Formula; Space group; Case; Method; Remark; Result
(0001) rhombohedral SrSn2Sb2 surface; R-3m; -; r2SCAN+rVV10; -; surface formation energy 0.3 J/m2
Ba2YAg5S6; C2/m; (20-1) surface; DFT-r2SCAN; -; surface formation energy 0.6 J/m2
trigonal MgCd2As2; P-3m1; -; r2SCAN+rVV10; -; compression modulus 62 GPa
orthorhombic BeZn8As6; Cmm2; temperature: 300; PET-MAD, anharmonic (SCPH), on a structure that the potential relaxed and DFT didn't; -; "static frequency of the softest supercell mode at 300 K from SCPH with an MLIP 28 cm^-1; SCPH static frequency of the lowest cell-doubling phonon at 300 K with an MLIP 28 cm^-1; anharmonicity score σ^A with quantum zero-point fluctuations at 300 K from SCPH using an MLIP 0.31; SCPH phonon free energy at 300 K using a machine learning interatomic potential -31.1 meV atom⁻¹; SCPH stabilisation temperature with a machine-learned force field 0.0 K; MLIP-based SCPH anharmonicity σ at T = 300 K excluding zero-point fluctuations 0.31"
monoclinic PbSn2GeTe4; Cm; -; r2SCAN+rVV10; -; E_compound − E_competing phases 21 meV atom⁻¹
tetragonal Zr2Sn; I4/mcm; -; DFT-r2SCAN; -; atomic volume 23 Å³ per atom
HgTaS2; P-6m2; -; r2SCAN+rVV10, with independent particles; -; "extinction coefficient k of the film at 193 nm 1.66; 193 nm refractive index (RI) of the film 2.34; film thickness required to reach an optical density of 3 at 193 nm 63 nm"
hexagonal LaAuO2; P6_3/mmc; -; DFT-r2SCAN; -; theoretical band gap 2.9 eV
monoclinic Bi4In8Ga4O21; Cm; -; DFT-PBEsol; -; atomic volume 14 Å³ per atom
triclinic (C2H6)(CH4)(HCl)2(PCl2F); P-1; (2 1 -1) facet; r2SCAN+rVV10; perhaps lowered by a distortion; surface formation energy 0.1 J/m2
rhombohedral ScRh3O6; R3; temperature: 300, grain: 2; DFT-r2SCAN; -; "r2SCAN Boltzmann-transport lattice thermal conductivity κl along the best-conducting direction at 300 K 30.02 W/(m K); isotropic average of the lattice thermal conductivity tensor at 300 K without isotopic disorder (phonon Boltzmann equation, r2SCAN meta-GGA) 28.59 W/(m K); four-phonon contribution to the total scattering rate of heat-carrying phonons at 300 K (BTE, r2SCAN) 2.4 %; κ-weighted median phonon MFP (r2SCAN, BTE, 300 K) 133.2 nm; r2SCAN phonon thermal conductivity in the a direction at 300 K from Boltzmann transport theory 27.87 W/(m K); lattice contribution to the thermal conductivity along b at 300 K (Boltzmann transport, r2SCAN meta-GGA) 27.87 W/(m K)"
hexagonal TiWP2; P-6m2; -; DFT-r2SCAN; -; ΔEf -0.9 eV/atom
spinel CdAl2O4; Fd-3m; wavelength: 213, thickness: 1000, diameter: 30, bias: 2, gap: HSE06, bands: semilocal, hole mobility: 2; a photodiode's simulation (drift-diffusion from r2SCAN and HSE06, with an input set by hand); with an input set by hand; "photodiode 3 dB bandwidth 27.25 GHz; quantum efficiency η at λ = 213 nm 100 %; bandwidth × quantum efficiency 27.25 GHz; photocurrent density at saturation 3093.8 A/cm²"
(2 0 1) tetragonal TaNb2B2 surface; P4/mbm; -; DFT-r2SCAN; -; workfunction 4.3 eV
Heusler ScPd2Al; Fm-3m; -; DFT-r2SCAN; -; ΔEf -1.0 eV/atom
trigonal InZrI3; P-31m; -; r2SCAN+rVV10; -; magnetic moment per atom 0.0 μB/atom